r2SCAN predicts that the Be<sub>Al</sub>–V<sub>As</sub> pair in zinc-blende AlAs (charge-state-specific ground-state geometry) (remark: not checked against measurements) has an ε(0/-) − E<sub>v</sub> of 1.50 eV, a pressure coefficient of the (0/-1) charge transition level with respect to the valence band edge of -23 meV/GPa and a pressure coefficient of the (0/-1) transition level relative to the conduction band, as depth below the CBM of 3 meV/GPa.